First-principles data

Calculations on HgZnS2 (space group R3m) with HSE06@PBE yield a calculated band gap E_g of 1.41 eV.